Simulation summary

With HSE06, we obtain for corundum-type dicobalt trioxide (remark: with a line 82% as strong at 644 cm⁻¹) a HSE06 Raman shift of the most intense line above 50 cm⁻¹ of 478 1/cm.

Calculations on Li<sub>2</sub>HgCl<sub>4</sub> (space group Fd-3m) with HSE06 yield a HSE06 Raman shift of the most intense line above 50 cm⁻¹ of 279 1/cm, a Raman scattering efficiency of the strongest peak above 50 cm⁻¹ (HSE06) of 353.2 10⁻⁹ per cm and steradian, a HSE06 differential Raman cross section per unit volume summed over all non-LO lines above 50 cm⁻¹ of 768.0 10⁻⁹ per cm and steradian, a fraction of the total integrated Raman intensity in the strongest peak (HSE06) of 46 % and a highest Γ-point phonon frequency without LO–TO splitting (HSE06) of 331 1/cm.